DFT results

model native oxide of Cu: Cu2O(100), bridging OH coverage 5.6 per nm², tricarbonyl(trimethylenemethane)ruthenium adsorbed on a full inhibitor layer of butylphosphonic acid (bound by BuPO3H2 + OH* → PC4H10O3* + H2O; 5.6 per nm²), less one molecule per cell,, surface cell area 1.43 nm² / optB88-vdW//r2SCAN+rVV10 (remark: not checked against measurements; the reference layer relaxed to a lower form) / molecular adsorption energy (negative if bound) -0.83 eV
unmodified (-111) face of monoclinic-phase ZrO2, top Zr atom (originally bonded to 6 O) carrying 2 CF3COO (the surface has 2 H on its O atoms), 1.33 nm² supercell / r2SCAN+rVV10 (remark: a state may be metastable) / Bader charge of the Zr atom 2.71 e / total Bader charge of the ligands -1.59 e / outward displacement of the Zr atom -0.02 Å / length of the Zr atom's shortest bond to the surface 2.06 Å / number of the Zr atom's remaining bonds to the surface 5
free-standing (101)-cut membrane of rutile-structured SnO2 (P42/mnm) comprising 6 cationic layers, 2 F in place of one O, substitution density 1 per 27 Å² on each surface / r2SCAN+rVV10 (remark: not checked against measurements) / surface stress along the cell's 4.75 Å edge (positive if tensile) 0.97 N/m / surface stress perpendicular to the cell's 4.75 Å edge (positive if tensile) 1.47 N/m / magnitude of the shear surface stress along the cell's 4.75 Å edge 0.01 N/m
O-site F dopant in low-density a-InGaZnO4 (5.53 g/cc), averaged over sites, Fermi level at E_C, chemical potentials from ½F2 and ½O2 / DFT-HSE06 (remark: a learned potential made the glass; not checked against measurements) / formation energy (charge +1) -0.87 eV